First-principles data

compound & symmetry & theory & absorption of a small sphere in water (400 to 700 nm) [μm²/μm³] & absorption of a small sphere in water (700 to 1350 nm) [μm²/μm³] \\
\hline
Hf₄MoPd & No. 123 & r2SCAN & 13 & 5.4 \\
CaSc₂Cu₄Si₄ & No. 71 & r2SCAN & 12 & 5.4 \\
TaNiP₂ & No. 62 & r2SCAN & 13 & 4.6 \\
Ti₂Mo₃Si₃ & No. 72 & r2SCAN & 12 & 4.0 \\
ordered Hf₁.₅Ti₀.₅Cu & No. 99 & r2SCAN & 13 & 4.8 \\
Nb₃Co₄B₇ & No. 63 & r2SCAN & 13 & 4.2 \\
Sc4Ru2CuAl & R-3m & r2SCAN & 15 & 8.3 \\
Y₅AuZn₂ & No. 140 & r2SCAN & 30 & 4.4 \\
Y4N3 & R-3m & r2SCAN+rVV10 & 23 & 13 \\
Nb₄AgGaC₂ & No. 187 & r2SCAN & 13 & 5.3 \\
Ca₅MgCu₂ & No. 71 & r2SCAN & 55 & 4.6 \\
La₈AuZn₂ & No. 12 & r2SCAN & 17 & 3.7 \\
Ti₂Ta₂NbC₅ & No. 160 & r2SCAN & 15 & 9.2 \\
Sc₂GeN & No. 166 & r2SCAN & 17 & 5.8 \\
Sr6PtAu5 & Cmmm & r2SCAN & 29 & 15 \\
CuAu5 & C2/m & r2SCAN & 32 & 0.95 \\
CaIrSn₅ & No. 123 & r2SCAN & 11 & 4.2 \\
B19 WIr & No. 51 & r2SCAN & 7.2 & 5.9 \\
Au₈In₃Ga₂ & No. 12 & r2SCAN & 14 & 2.5 \\
ordered Ta₀.₈Nb₀.₂Rh & No. 123 & r2SCAN & 11 & 6.0 \\
AgRh₂Se₄ & No. 227 & r2SCAN & 14 & 4.5 \\
YRh₂Si₂ & No. 129 & r2SCAN & 21 & 6.5 \\
Mn₂N & No. 12 & r2SCAN & 15 & 4.6 \\
BiInS₂ & No. 11 & r2SCAN+rVV10 & 7.2 & 1.5 \\